Simulation summary

Compound & Functional & Remark & Result \\
\hline
Li/1T-SnS₂ monolayer with one upper-face S monovacancy (one Li atom, no substrate) & r²SCAN+rVV10 & not checked against measurements & crossing barrier from the upper face to the lower face, with the landed adatom as initial state 1.47 eV; through-sheet diffusion barrier from below, starting at the landing site 2.11 eV \\
Σ59 (553)[1-10] symmetric tilt grain boundary in rock-salt ZrN & PBEsol + Landauer transport & the same calculation in r2SCAN missed its lab check on pure metals' clean boundaries & specific resistance (resistance × area) 1.72 fΩ m²; average reflection probability R 66.7 %; area-normalised Landauer conductance, G/A 0.3870 ×10¹⁵ S/m² \\